Simulation summary

When the Ni-Au compound NiAu₃ [P4/mmm] (under biaxial strain of -3% in the (001) plane) is calculated with rev-vdW-DF2, the calculated electronic band gap is 0.0 eV.
When cesium copper sulfide (CsCu₃S₂) [C2/m] (in the unit cell of TlCu₃S₂) is calculated with DFT-HSE06, the ⟨dNN⟩ is 2.443 Å and the mean distance d_avg of the 20 nearest atoms from the Cs site is 3.700 Å.
We ran DFT-HSE06 on AlSb [F-43m] and found that its calculated electronic band gap is 1.8 eV. When it is measured, the band gap is 1.6 eV (zincblende, 0 K).
We ran DFT-r2SCAN on InB3P2Sb2 [P-4m2] and found that its ρ is 5.205 g/cc, its ⟨dNN⟩ is 2.208 Å, its unit cell dimension a is 3.658 Å, its lattice constant c is 10.79 Å and its mean distance d_avg of the 4 nearest atoms from the B site is 2.208 Å.
When L12 Pt3In [Pm-3m] is calculated with DFT-r2SCAN (remark: without LO-TO splitting), the top zone-centre optical mode is 182 cm^-1.
We ran r²SCAN+SOC on Sc2RuPd [P4/mmm] (remark: doubtful) and found that its D(E) averaged from about 0.2 eV below to about 0.2 eV above EF is 0.275 states/eV per atom.
We ran PET-OMat-S (machine-learned potential) on the La-Sc-Ni compound LaSc₂Ni [P4/mmm] and found that its bulk modulus B is 50 GPa.
We ran vdW-DF on Ni₂MoWGe₄Si₄ [C222] and found that its D(E) averaged from about 0.4 eV below to about 0.4 eV above EF is 0.689 states/eV per atom.
We ran DFT (LDA) on calcium palladium platinum nitride (Ca₂PdPtN₂) [Pmmm] and found that its ΔEf is -0.9 eV per atom.
We ran DFT-PBEsol on K₂GeCl₆ [I4/m] (under +4.5% shear between [100] and [001]) and found that its strain energy per atom is 0.867 meV per atom and its shearing stress (τ) is 0.249 GPa.
We ran DFT (LDA) on manganese cobalt silver nitride (MnCo₂AgN) [P4/mmm] (remark: doubtful) and found that its ΔEf is -0.1 eV per atom.
We ran HSE12+SOC on the W-Rh-Al compound WRh₄Al₃ [P4/mmm] and found that its calculated electronic band gap is 0.0 eV.
We ran DFT-PBEsol on niobium diphosphide (NbP₂) [C2/m] and found that its G_VRH is 110.3 GPa, its polycrystalline Young's modulus (Hill) is 271.1 GPa, its Voigt-Reuss-Hill Poisson ratio ν_VRH is 0.229, its longitudinal sound velocity vl (polycrystalline) is 7.557 km s⁻¹, its S-wave velocity of the polycrystalline material is 4.481 km s⁻¹ and its ΘD (elastic) is 591.3 K.
We ran DFT-PBEsol on Cu₂CdSiSe₂Te₂ [Fmm2] and found that its bulk modulus B is 61 GPa.
We ran PET-OMat-S (machine-learned potential) on the Hf-Ti-Mo-Pd compound HfTiMoPd [P4mm] and found that its second-order elastic constant C44 is 43.22 GPa, its Voigt-Reuss-Hill Poisson ratio ν_VRH is 0.354, its longitudinal sound velocity vl (polycrystalline) is 4.589 km s⁻¹, its S-wave velocity of the polycrystalline material is 2.181 km s⁻¹ and its ΘD (elastic) is 283.8 K.
When LaAs2 [P21/m] is calculated with DFT-r2SCAN (remark: doubtful), the D(E) averaged from about 0.2 eV below to about 0.2 eV above EF is 0.337 states/eV per atom.